- YMgCu4 [F-43m]: the RPA on formation and cohesion (on r2SCAN's orbitals) cohesive energy by the RPA 3.34 eV per atom, formation energy by the RPA -0.226 eV per atom